Compound	Space group	System	Theory	Near-Fermi-level density of states (DOS, window half-width ≈ 0.2 eV) [states/eV per atom]
ordered Mg2.5Zn0.5Ga2	P4/mmm	(110) face, 9.3 Å thin film	rMS-RPBEl	0.390
Al9TaTi2	C2/m	(100) face, 6.8 Å thin film	PBEsol	0.831
Ir2CaB2	Fddd	-	r²SCAN	0.152
Ta2NiSe6	C2/m	2D slab, 2 monolayers	BEEF-vdW	0.191